Computed values

| Crystal | Space group | Functional | Result |
|---|---|---|---|
| Cs3SnF7 | P4/mbm | r²SCAN | nearest neighbours (Sn–F) 1.97 Å; nearest neighbours (Cs–F) 2.95 Å |
| CaGa2S4 | Cccm | r²SCAN | nearest neighbours (Ga–S) 2.26 Å; nearest neighbours (Ca–S) 3.00 Å |
| In₄Sn₃O₁₂ | P1̄, triclinic | r²SCAN | nearest neighbours (Sn–O) 2.02 Å; nearest neighbours (In–O) 2.08 Å |
| Mn₅GaSe₈ | F4̄3m, cubic | r²SCAN | nearest neighbours (Ga–Se) 2.46 Å; nearest neighbours (Mn–Se) 2.48 Å |
| perovskite CaZrS3 | Pnma | r²SCAN | nearest neighbours (Zr–S) 2.55 Å; nearest neighbours (Ca–S) 2.82 Å |
| Ba4Sn3O10 | I4/mmm | r²SCAN | nearest neighbours (Sn–O) 2.06 Å; nearest neighbours (Ba–O) 2.66 Å |
| Ca₄(CN₂)N₂ | Pnma, orthorhombic | r²SCAN | nearest neighbours (C–N) 1.23 Å; nearest neighbours (Ca–N) 2.33 Å |
| HfTiO₄ | I4̄m2, tetragonal | r²SCAN | nearest neighbours (Ti–O) 1.97 Å; nearest neighbours (Hf–O) 2.02 Å |
| KAlH₄P₄O₁₄ | P1̄, triclinic | r2SCAN+rVV10 | nearest neighbours (H–O) 1.01 Å; nearest neighbours (P–O) 1.50 Å; nearest neighbours (Al–O) 1.88 Å; nearest neighbours (K–O) 2.69 Å |
| KLiO | Cmce, orthorhombic | r²SCAN | nearest neighbours (Li–O) 1.86 Å; nearest neighbours (K–O) 2.80 Å |
| rock salt RbF | Fm3̄m, cubic | r²SCAN | nearest neighbours (Rb–F) 2.82 Å |
| Ti4N3 | Cmmm | r²SCAN | nearest neighbours (Ti–N) 2.06 Å |
| AgMnSnS4 | Imma | r²SCAN | nearest neighbours (Mn–S) 2.41 Å; nearest neighbours (Ag–S) 2.47 Å; nearest neighbours (Sn–S) 2.54 Å |
| LiMoS₂ | P1̄, triclinic | r²SCAN | nearest neighbours (Mo–S) 2.35 Å; nearest neighbours (Li–S) 2.52 Å |
| Fe3Si2O8 | P21/c | r2SCAN+U | nearest neighbours (Si–O) 1.61 Å; nearest neighbours (Fe–O) 1.95 Å |
| Ca₃W₂N₆ | I4/mmm, tetragonal | r²SCAN | nearest neighbours (W–N) 1.81 Å; nearest neighbours (Ca–N) 2.40 Å |
| BiSc(BO3)2 | R-3 | r²SCAN | nearest neighbours (B–O) 1.38 Å; nearest neighbours (Sc–O) 2.11 Å; nearest neighbours (Bi–O) 2.40 Å |
| BaGdZn₃GaO₇ | P6₃mc, hexagonal | r²SCAN | nearest neighbours (Ga–O) 1.84 Å; nearest neighbours (Zn–O) 1.92 Å; nearest neighbours (Gd–O) 2.27 Å; nearest neighbours (Ba–O) 2.80 Å |
| V3CP | Cmcm | r²SCAN | nearest neighbours (V–C) 1.97 Å; nearest neighbours (V–P) 2.34 Å |
| BaGd₂NiO₅ | Immm, orthorhombic | r2SCAN+U | nearest neighbours (Ni–O) 1.90 Å; nearest neighbours (Gd–O) 2.29 Å; nearest neighbours (Ba–O) 2.91 Å |
| Pd₃Se₄ | Fd3̄m, cubic | r²SCAN | nearest neighbours (Pd–Se) 2.47 Å |
| Sr₃W₂N₆ | I4/mmm, tetragonal | r²SCAN | nearest neighbours (W–N) 1.81 Å; nearest neighbours (Sr–N) 2.65 Å |
| BaZn₂Si₂O₇ | Cmcm, orthorhombic | r²SCAN | nearest neighbours (Si–O) 1.61 Å; nearest neighbours (Zn–O) 1.94 Å; nearest neighbours (Ba–O) 2.66 Å |
| Tl₄O₃ | P2₁/m, monoclinic | r2SCAN+rVV10 | nearest neighbours (Tl–O) 2.23 Å |
| Ca₅CuO₆ | C2/m, monoclinic | r²SCAN | nearest neighbours (Cu–O) 2.06 Å; nearest neighbours (Ca–O) 2.30 Å |
| glaserite-type K₃LuV₂O₈ | - | r²SCAN | nearest neighbours (V–O) 1.64 Å; nearest neighbours (Lu–O) 2.20 Å; nearest neighbours (K–O) 2.55 Å |
| CsAuF₆ | R3̄, rhombohedral | r²SCAN | nearest neighbours (Au–F) 1.91 Å; nearest neighbours (Cs–F) 3.11 Å |
| Mg2FePtO6 | R3 | r2SCAN+U | nearest neighbours (Fe–O) 1.97 Å; nearest neighbours (Pt–O) 1.99 Å; nearest neighbours (Mg–O) 2.01 Å |
| Ca2YSbO6 | R-3 | r²SCAN | nearest neighbours (Sb–O) 1.99 Å; nearest neighbours (Y–O) 2.24 Å; nearest neighbours (Ca–O) 2.33 Å |
| Cu₂HgSiTe₃S | Cm, monoclinic | r2SCAN+rVV10 | nearest neighbours (Si–S) 2.16 Å; nearest neighbours (Cu–S) 2.27 Å; nearest neighbours (Si–Te) 2.54 Å; nearest neighbours (Hg–S) 2.75 Å |
| CuAuAl₂Te₄ | I4̄, tetragonal | r2SCAN+rVV10 | nearest neighbours (Cu–Te) 2.57 Å; nearest neighbours (Al–Te) 2.63 Å; nearest neighbours (Au–Te) 2.72 Å |
| Ag₃CuIn₄Te₈ | P4̄, tetragonal | r2SCAN+rVV10 | nearest neighbours (Cu–Te) 2.59 Å; nearest neighbours (Ag–Te) 2.76 Å; nearest neighbours (In–Te) 2.80 Å |